Calculated properties

monoclinic ZrO2 (P21/c), Al on Zr's site next to Cl on O's site, charge +1, spin 1/2, on the O site with 3 Zr at a mean 2.09 Å, about C1 symmetry, nucleus: Zr with 7 O at 2.01 to 2.41 Å, 2.17 Å from the atom with the most spin / PBEsol on HSE06 geometries (remark: this charge is never the stable one; the isotropic part is numerically unsure by about 3 MHz; the isotropic part lacks core polarization) / ⁹¹Zr Fermi contact term A_iso 9.37 MHz